DFT results

amorphous InGaZnO₄, O atom (bonded to 1 In, 1 Ga and 2 Zn; 3.76 Å from the defect) at an O vacancy holding two H (charge +2; as one H on metal and a hydroxyl; the missing O was bonded to 2 In, 1 Ga and 1 Zn; nearest metals In at 2.0 Å, Zn at 2.1 Å, Ga at 2.3 Å, In at 2.8 Å and Zn at 3.2 Å)
functional: r2SCAN meta-GGA
remark: not checked against measurements; a learned potential made the glass; without the cell's charged background, about 0.2 eV higher per unit of positive charge; with the core hole its sign may differ
O 1s binding energy shift in the initial-state approximation, relative to the O mean in the pristine film: 0.32 eV
O 1s BE shift (initial state only, same atom, defective minus pristine): 0.20 eV